First-principles data

| formula | space group | system | method | remark | work function [eV] |
|---|---|---|---|---|---|
| GeBiInTe4 | R3m | sheet, 2 layers | optB88-vdW | doubtful | 5.41 |
| TiCo2Al2 | I4mm | (110) surface, 6.0 Å film | DFT-PBEsol | - | 4.59 |